Relaxed structures from a DFT study of the reaction O-H* + O-Ta(NMe2)4* → (O)2Ta(NMe2)3* + HNMe2 (later ligand exchange; following O-H* + Ta(NMe2)5 → O-Ta(NMe2)4* + HNMe2; the grafted Ta is bonded to one O of the surface) on amorphous SiO2 with 4.1 OH per nm²

They can include metastable forms and reference structures, such as a clean host or a free molecule. Learned potentials proposed many of the starting structures, and made any amorphous part.

A slab (C6H28N3O60Si29Ta), relaxed in r2SCAN+rVV10 with the first 34 atoms held:
127
Lattice="12.0481 0 0 -0.1842 12.0409 0 0 0 27.5" pbc="T T F"
H 6.495 8.504 6
H 1.397 2.37 6.221
H 5.891 4.253 6.189
H 11.44 11.547 6.236
O 0.269 11.59 6.618
O 0.771 2.226 6.933
O 8.161 3.645 7.092
H 10.634 4.226 7.212
Si 6.606 3.958 7.436
Si 6.571 8.685 7.449
Si 0.771 0.764 7.654
O 7.192 10.182 7.744
H 2.94 4.14 7.884
Si 9.444 3.98 8.027
O 5.941 2.668 8.148
O 7.549 7.546 8.092
O 5.076 8.57 8.086
O 2.237 0.405 8.21
O 6.488 5.182 8.481
O 9.145 0.083 8.704
O 11.695 0.874 8.784
O 9.067 5.368 8.81
O 3.884 10.753 8.875
O 9.703 2.679 8.951
Si 7.654 6.183 8.968
Si 7.948 10.878 9
Si 3.326 0.06 9.346
Si 10.2 1.178 9.301
Si 4.285 9.267 9.312
O 8.806 9.659 9.647
O 2.968 8.441 9.835
O 6.863 11.426 10.101
O 5.329 9.28 10.562
O 2.308 11.819 10.685
Si 3.022 4.302 9.329
O 3.047 5.897 9.464
O 4.47 1.161 9.658
Si 5.361 2.509 9.657
O 4.382 3.738 9.997
O 1.802 3.617 10.147
O 7.326 6.444 10.527
Si 2.854 7.024 10.573
O 6.545 2.606 10.761
O 10.36 1.104 10.9
O 1.396 6.794 11.246
Si 9.172 9.477 11.224
O 11.721 3.295 11.523
O 10.64 10.048 11.503
O 4.12 7.042 11.601
Si 1.284 3.334 11.657
O 9.012 7.965 11.742
Si 7.094 11.507 11.707
O 9.041 3.186 11.752
Si 10.453 2.379 11.908
Si 4.986 8.396 11.924
O 8.002 0.86 12.009
Si 7.618 2.427 11.96
Si 7.688 7.051 11.978
Si 1.995 0.306 12.127
O 8.117 10.33 12.115
O 1.957 1.944 12.205
O 0.307 11.843 12.346
O 6.414 7.926 12.521
O 1.654 4.601 12.634
Si 1.133 6.153 12.717
O 5.852 11.415 12.742
Si 11.4 10.637 12.799
O 4.032 9.28 12.883
O 8.024 5.92 13.063
H 4.499 3.721 13.245
O 11.673 6.208 13.304
O 0.24 9.394 13.323
O 2.741 11.636 13.252
O 10.751 1.844 13.391
O 7.042 2.761 13.427
O 1.924 7.21 13.687
H 5.401 5.092 13.889
O 10.342 11.267 13.879
H 3.637 5.094 13.988
Si 3.377 10.309 13.953
C 4.521 4.458 14.054
Si 1.142 8.504 14.334
H 7.845 10.218 14.282
Si 5.936 11.378 14.401
Si 10.27 0.747 14.464
Si 8.59 5.698 14.576
O 9.397 4.278 14.696
O 8.723 1.066 14.788
H 3.64 2.001 14.828
Si 7.348 1.953 14.834
Si 11.295 6.541 14.886
O 9.707 6.848 14.896
O 2.285 9.515 14.864
O 7.135 10.42 14.899
O 6.186 0.836 14.991
O 4.538 10.788 14.951
H 8.92 3.727 15.35
N 4.583 3.8 15.357
O 0.093 7.854 15.385
H 2.555 3.255 15.462
C 3.551 2.806 15.566
O 7.394 5.723 15.635
H 11.276 4.52 15.69
O 11.198 0.976 15.774
O 11.775 5.331 15.849
O 7.37 3.038 15.998
H 3.356 7.34 16.072
H 3.036 5.603 16.277
Ta 6.004 4.575 16.413
H 11.192 0.308 16.462
H 3.645 2.374 16.562
H 5.494 8.265 16.643
C 3.547 6.464 16.703
N 4.974 6.228 16.821
C 5.639 7.42 17.328
H 6.711 7.259 17.436
H 3.099 6.674 17.685
H 7.378 2.357 18.078
N 5.963 3.911 18.283
H 5.228 7.708 18.304
C 6.791 2.845 18.847
H 4.553 5.309 18.999
H 6.151 2.101 19.335
C 5.207 4.527 19.37
H 7.466 3.249 19.612
H 4.597 3.769 19.877
H 5.883 4.955 20.122

A slab (C6H28N3O60Si29Ta), relaxed in r2SCAN+rVV10 with the first 34 atoms held:
127
Lattice="12.0481 0 0 -0.1842 12.0409 0 0 0 27.5" pbc="T T F"
H 6.495 8.504 6
H 1.397 2.37 6.221
H 5.891 4.253 6.189
H 11.44 11.547 6.236
O 0.269 11.59 6.618
O 0.771 2.226 6.933
O 8.161 3.645 7.092
H 10.634 4.226 7.212
Si 6.606 3.958 7.436
Si 6.571 8.685 7.449
Si 0.771 0.764 7.654
O 7.192 10.182 7.744
H 2.94 4.14 7.884
Si 9.444 3.98 8.027
O 5.941 2.668 8.148
O 7.549 7.546 8.092
O 5.076 8.57 8.086
O 2.237 0.405 8.21
O 6.488 5.182 8.481
O 9.145 0.083 8.704
O 11.695 0.874 8.784
O 9.067 5.368 8.81
O 3.884 10.753 8.875
O 9.703 2.679 8.951
Si 7.654 6.183 8.968
Si 7.948 10.878 9
Si 3.326 0.06 9.346
Si 10.2 1.178 9.301
Si 4.285 9.267 9.312
O 8.806 9.659 9.647
O 2.968 8.441 9.835
O 6.863 11.426 10.101
O 5.329 9.28 10.562
O 2.308 11.819 10.685
Si 3.014 4.295 9.331
O 2.996 5.89 9.469
O 4.468 1.169 9.662
Si 5.365 2.518 9.669
O 4.388 3.755 9.989
O 1.816 3.576 10.156
O 7.335 6.407 10.541
Si 2.838 7.023 10.578
O 6.527 2.633 10.809
O 10.361 1.091 10.901
Si 9.194 9.476 11.218
O 1.396 6.792 11.289
O 11.74 3.272 11.545
O 10.683 9.99 11.509
O 4.124 7.028 11.583
O 9.058 3.19 11.741
Si 1.305 3.305 11.671
O 9.006 7.962 11.713
Si 7.11 11.5 11.703
Si 10.458 2.365 11.904
Si 4.963 8.398 11.907
O 7.978 0.871 12.014
Si 7.628 2.444 11.99
Si 7.668 7.078 11.971
Si 2.009 0.276 12.142
O 8.174 10.366 12.103
O 1.958 1.911 12.23
O 0.333 11.779 12.368
O 6.409 7.992 12.467
O 1.695 4.571 12.641
O 5.855 11.366 12.718
Si 1.159 6.115 12.753
Si 11.441 10.558 12.815
O 3.986 9.256 12.861
O 7.943 6.075 13.198
O 2.755 11.611 13.273
O 10.715 1.834 13.4
H 4.672 3.944 13.404
O 11.704 6.144 13.362
O 0.255 9.308 13.369
O 7.181 2.779 13.506
O 1.972 7.151 13.725
O 10.397 11.207 13.898
H 5.654 5.281 14.007
Si 3.373 10.269 13.962
C 4.764 4.68 14.21
H 3.894 5.344 14.181
Si 1.176 8.429 14.382
Si 5.93 11.366 14.369
Si 10.319 0.691 14.459
H 8.039 10.729 14.668
O 8.744 0.869 14.768
Si 8.178 6.564 14.764
O 9.711 7.117 14.824
O 6.199 0.826 14.922
Si 7.443 1.876 14.866
Si 11.207 6.546 14.889
H 7.211 8.66 14.927
O 2.302 9.472 14.894
O 7.152 10.414 14.877
O 4.572 10.718 14.935
H 3.668 2.358 15.009
O 7.159 7.727 15.194
O 0.158 7.734 15.435
N 4.857 4.016 15.506
O 7.969 5.32 15.747
O 11.242 0.963 15.759
C 3.729 3.141 15.774
H 2.79 3.708 15.756
O 11.333 5.275 15.88
H 10.533 4.766 16.041
O 7.52 2.792 16.141
H 3.818 6.282 16.326
H 4.697 7.825 16.411
H 11.248 0.32 16.469
Ta 6.404 4.435 16.594
H 3.841 2.666 16.748
C 4.477 6.89 16.943
N 5.702 6.179 17.243
H 6.796 7.928 17.667
H 3.939 7.154 17.865
C 6.553 6.963 18.123
H 7.637 2.061 18.178
H 7.494 6.442 18.325
N 6.213 3.599 18.394
C 6.966 2.467 18.926
H 4.747 4.946 19.098
H 6.056 7.144 19.085
H 6.277 1.678 19.251
C 5.371 4.134 19.46
H 7.546 2.774 19.806
H 4.72 3.34 19.847
H 5.977 4.494 20.302

A slab (C6H28N3O60Si29Ta), relaxed in r2SCAN+rVV10 with the first 34 atoms held:
127
Lattice="12.0481 0 0 -0.1842 12.0409 0 0 0 27.5" pbc="T T F"
H 6.495 8.504 6
H 1.397 2.37 6.221
H 5.891 4.253 6.189
H 11.44 11.547 6.236
O 0.269 11.59 6.618
O 0.771 2.226 6.933
O 8.161 3.645 7.092
H 10.634 4.226 7.212
Si 6.606 3.958 7.436
Si 6.571 8.685 7.449
Si 0.771 0.764 7.654
O 7.192 10.182 7.744
H 2.94 4.14 7.884
Si 9.444 3.98 8.027
O 5.941 2.668 8.148
O 7.549 7.546 8.092
O 5.076 8.57 8.086
O 2.237 0.405 8.21
O 6.488 5.182 8.481
O 9.145 0.083 8.704
O 11.695 0.874 8.784
O 9.067 5.368 8.81
O 3.884 10.753 8.875
O 9.703 2.679 8.951
Si 7.654 6.183 8.968
Si 7.948 10.878 9
Si 3.326 0.06 9.346
Si 10.2 1.178 9.301
Si 4.285 9.267 9.312
O 8.806 9.659 9.647
O 2.968 8.441 9.835
O 6.863 11.426 10.101
O 5.329 9.28 10.562
O 2.308 11.819 10.685
Si 3.021 4.302 9.33
O 3.051 5.897 9.464
O 4.471 1.159 9.657
Si 5.361 2.508 9.657
O 4.38 3.735 9.998
O 1.8 3.623 10.151
O 7.324 6.444 10.527
Si 2.855 7.024 10.572
O 6.548 2.603 10.76
O 10.355 1.098 10.9
O 1.397 6.793 11.243
Si 9.174 9.476 11.223
O 11.72 3.283 11.533
O 10.643 10.043 11.498
O 4.12 7.044 11.602
Si 1.282 3.334 11.661
O 9.01 7.963 11.741
Si 7.094 11.504 11.708
O 9.042 3.181 11.756
Si 10.451 2.366 11.915
Si 4.984 8.399 11.925
O 7.998 0.858 12.02
Si 7.617 2.426 11.96
Si 7.686 7.053 11.977
Si 1.996 0.307 12.126
O 8.119 10.33 12.113
O 1.962 1.946 12.206
O 0.307 11.845 12.342
O 6.413 7.929 12.521
O 1.644 4.603 12.639
Si 1.128 6.157 12.714
O 5.85 11.411 12.74
Si 11.401 10.638 12.794
O 4.031 9.282 12.883
O 8.016 5.92 13.064
H 4.514 3.763 13.196
O 11.665 6.222 13.295
O 0.243 9.396 13.32
O 2.741 11.638 13.252
O 10.737 1.828 13.399
O 7.038 2.768 13.424
O 1.921 7.212 13.685
H 5.431 5.118 13.853
H 3.667 5.151 13.932
O 10.338 11.267 13.864
C 4.539 4.499 14.007
Si 3.376 10.311 13.954
Si 1.141 8.509 14.334
H 7.849 10.22 14.292
Si 5.934 11.38 14.399
Si 10.256 0.726 14.476
Si 8.578 5.716 14.58
O 9.375 4.29 14.732
O 8.721 1.094 14.817
Si 7.335 1.963 14.833
H 3.615 2.053 14.765
Si 11.286 6.557 14.876
O 9.698 6.864 14.884
O 2.287 9.515 14.864
O 7.134 10.428 14.901
O 6.18 0.841 14.985
O 4.538 10.788 14.951
N 4.576 3.837 15.309
H 2.542 3.318 15.397
H 8.843 3.744 15.351
O 0.093 7.856 15.384
C 3.531 2.855 15.507
H 11.173 4.555 15.643
O 7.378 5.746 15.636
O 11.168 0.788 15.814
O 11.733 5.323 15.826
O 7.353 3.056 15.992
H 3.369 7.404 16.065
H 3.019 5.666 16.202
Ta 5.976 4.599 16.398
H 10.931 1.42 16.493
H 3.613 2.418 16.501
C 3.529 6.505 16.671
H 5.524 8.271 16.693
N 4.949 6.245 16.819
C 5.622 7.413 17.371
H 6.685 7.225 17.517
H 3.057 6.689 17.647
H 7.348 2.372 18.069
N 5.896 3.893 18.253
H 5.181 7.695 18.335
C 6.722 2.83 18.825
H 4.412 5.229 18.943
H 6.079 2.061 19.269
C 5.092 4.474 19.325
H 7.356 3.228 19.627
H 4.504 3.689 19.815
H 5.731 4.928 20.094
